DFT results

| Crystal | Symmetry | Theory | Remark | Total energy with respect to the P$\bar{6}$m2 structure [meV per atom] |
|---|---|---|---|---|
| SrAuBi | P4/nmm | RPA@r²SCAN | - | 69.21 |
| rhombohedral MgCdSe$_2$ | R$\bar{3}$m | WC | doubtful: it includes the strain energy of another functional's geometry | -30.26 |
| hexagonal zirconium monotelluride | P6$_3$mc | WC | doubtful: it includes the strain energy of another functional's geometry | 604.5 |